Calculated properties

According to rVV10, MgZnPt$_6$ (Fm-3m, No. 225) (biaxial ε$_∥$ = -2.4%, (111) plane) has a density of states within about 0.2 eV of the Fermi energy of 0.924 states/eV per atom, a strain energy of 21.28 meV/atom and a half-trace of the in-plane stress tensor (compression negative) of -9.632 GPa.